crystal & case & functional & remark & result \\
\hline
Y$_{2}$O$_{3}$ (amorphous) & one N2 molecule, at one cell's bottleneck, in a ring of 4 Y and 4 O atoms, centred 1.33 Å from the nearest atom of the undisturbed glass, closest contact N to O 2.00 Å & rev-vdW-DF2 on r2SCAN+rVV10 geometries & not checked against measurements; a learned potential made the glass; bonds of the glass change; the gas is partly an ion, which semilocal DFT favours; a lower path may be missing & permeation activation energy E$_{P}$ (maximum along the most favorable pathway through the glass, measured from the free gas) 3.49 eV \\
a C dangling bond (backed by three Si) with added F near the interface of SiO2 on the polar faces of 4H-SiC (model 3) & 0.9 Å into the 4H-SiC from interface 2, the C face, (000-1), of 4H-SiC against SiO2 & HSE06 & one site in one model; the site was built around H, so may be tight; a lower structure may be missing; not checked against measurements & reaction energy of defect passivation against molecular F$_{2}$, with the Fermi level half the band gap above the 4H-SiC valence band edge (positive if endothermic, negative if exothermic) -2.78 eV; passivation reaction energy (negative if exothermic) from HF, releasing 1/2 H$_{2}$, Fermi level at mid-gap of 4H-SiC 0.12 eV \\
formation of SnCl$_{3}$ and SiCl$_{4}$ from SnCl$_{4}$ and SiCl$_{3}$ via gas-phase abstraction & - & ωB97M-V//ωB97X-D3(BJ) & - & Eckart tunneling correction factor for the highest transition state at 100 °C 1.1; Eckart tunneling correction factor for the highest transition state at 200 °C 1; Eckart tunneling correction factor for the highest transition state at 300 °C 1; Eckart tunneling correction factor for the highest transition state at 400 °C 1 \\
O$_{2}$ on the bare 4H-SiC(11$\bar{2}$0) surface & 0.93 intact molecules per nm² & r2SCAN+rVV10 & - & shortest bond from adsorbate O to surface Si 1.72 Å; shortest bond from adsorbate O to surface C 1.42 Å; largest change in O-O bond length on adsorption 0.307 Å \\
wet-etch intermediate for aqueous cleavage of the Si-N bond in Si(OH)$_{3}$-NH$_{2}$, a cluster representing silicon nitride, by HF & 4 further explicit waters, etchant at 1 mol/L, associative path; at this point: adduct & B3LYP-D4/C-PCM & - & distance between the central Si and the leaving N 1.937 Å; new-bond length d(Si–F) 1.712 Å; angle subtended at the central atom by the added group and the leaving group 180 degrees \\
ZB gallium(III) arsenide & Ga-vacancy pair (GaAs–VAs), charge +2, spin 1/2, about Cs symmetry, nucleus: Ga with 1 Ga at 2.45 Å and 3 As at 2.47 to 2.50 Å, 2.45 Å from the atom with the most spin & PBEsol on HSE06 geometries & probably depends on the cell's size; the isotropic part lacks core polarization & ⁶⁹Ga isotropic hyperfine coupling -27.8 MHz; Ga-69 dipolar hyperfine constant A$_{dip}$ (A∥ = A$_{iso}$ + 2A_dip) 0.41 MHz \\
bare Pd(111) substrate & ordered monolayer of the carboxylic acid C11H5F17O2 (R-COOH → RCOO* + ½ H2, R = 1H,1H,2H,2H-perfluorodecyl), 3.81 × 10¹⁴ molecules/cm², 1 per cell & optB88-vdW on rev-vdW-DF2 geometries & not checked against measurements; r2SCAN+rVV10's magnetism here may be an artefact & energy of reaction per attached molecule starting from the unfunctionalised substrate and the gas (negative if downhill) -1.48 eV \\
a-In–Ga–Zn–O with cation ratio In:Ga:Zn = 5:1:6 & Zn atom (bonded to 4 O; 3.21 Å from the defect) at interstitial H (charge -1; as H on metal; nearest metals Zn at 1.7 Å, Zn at 1.8 Å, Zn at 2.9 Å, Zn at 2.9 Å and In at 3.1 Å) & r²SCAN & such values missed their lab check; a learned potential made the glass; usually not the lowest form at this charge & ⁶⁷Zn NQCC (C_Q) 23.6 MHz; electric field gradient asymmetry parameter 0.44 \\